CsCl-type CsBr [Pm-3m], at 2 GPa by PBEsol+D3 => harmonic mean of the directional hole effective masses 0.872 m_0
Zn3MgO4 [P-43m] by DFT (PBEsol) => harmonic mean of the directional hole effective masses 0.610 m_0, isotropic shear modulus μ (Hill approximation) 40.30 GPa, VRH-averaged elastic modulus E 110.3 GPa, second-order elastic constant C11 164.7 GPa, second-order elastic constant C12 126.5 GPa
Ca2PBr [R-3m] by DFT (PBEsol) => harmonic mean of the directional hole effective masses 0.665 m_0, isotropic shear modulus μ (Hill approximation) 23.64 GPa, VRH-averaged elastic modulus E 58.78 GPa, second-order elastic constant C11 78.87 GPa, second-order elastic constant C12 23.09 GPa
Li3AgCl4 [Pm-3m] by r2SCAN+D3(BJ) => harmonic mean of the directional hole effective masses 0.574 m_0, energy relative to the composition-weighted average of AgCl and LiCl in their Fm-3m forms 42.31 meV atom⁻¹
BaPb3F8 [Pm-3m] by DFT (PBEsol) => harmonic mean of the directional hole effective masses 3.582 m_0, isotropic shear modulus μ (Hill approximation) 24.43 GPa, VRH-averaged elastic modulus E 65.98 GPa, maximum phonon frequency at Γ (simulation cell) 328.6 cm^-1, energy relative to the composition-weighted average of PbF2 and BaF2 in their Fm-3m forms 3.835 meV atom⁻¹, Poisson's ratio (Hill) 0.350
Na2Te (disodium telluride) [Fm-3m], at 6 gigapascals by r2SCAN+D3(BJ) (remark: doubtful) => harmonic mean of the directional hole effective masses 0.688 m_0
perovskite potassium metatantalate, -3.6% (001) biaxial strain by rSCAN (remark: doubtful) => harmonic mean of the directional hole effective masses 1.451 m_0
zinc-blende ZnS [F-43m], at 1.5 GPa by PW91 => harmonic mean of the directional hole effective masses 0.370 m_0; vs experimental value: ZnS (zincblende, F-43m) at ambient pressure: hole mass 0.59 m_e (300 K)
CuAu-ordered AlGaN2 by DFT (PBE) => harmonic mean of the directional hole effective masses 0.519 m_0
Al3P2Sb [I-4m2], (001) in-plane biaxial strain of +1.6%, no out-of-plane cell relaxation by PBE+D3 (remark: doubtful) => harmonic mean of the directional hole effective masses 0.267 m_0
Pb3BaSe4 [Pm-3m] by DFT (PBEsol) => harmonic mean of the directional hole effective masses 0.137 m_0, isotropic shear modulus μ (Hill approximation) 24.81 GPa, VRH-averaged elastic modulus E 63.68 GPa, maximum phonon frequency at Γ (simulation cell) 169.7 cm^-1, energy relative to the composition-weighted average of BaSe and PbSe in their Fm-3m forms 22.95 meV atom⁻¹, Poisson's ratio (Hill) 0.283
NaN3 (sodium azide) [R-3m], +3% [0001] uniaxial strain, lateral dimensions fixed by DFT (PBEsol) => harmonic mean of the directional hole effective masses 2.330 m_0, strain energy Es 3.524 meV atom⁻¹, uniaxial stress (tension positive) 2.716 GPa
alpha-calcium difluoride, -1% (001) biaxial strain by DFT-LDA => harmonic mean of the directional hole effective masses 1.845 m_0
ZnSr2N2 [I4/mmm], with the lattice vectors of Ca2ZnN2 by DFT (PBEsol) => harmonic mean of the directional hole effective masses 0.581 m_0
hexagonal lanthanum sesquioxide [P-3m1], -1.2% uniaxial deformation along [0001] by WC (remark: doubtful) => harmonic mean of the directional hole effective masses 1.764 m_0
fluorite-type strontium difluoride by r2SCAN meta-GGA => harmonic mean of the directional hole effective masses 2.245 m_0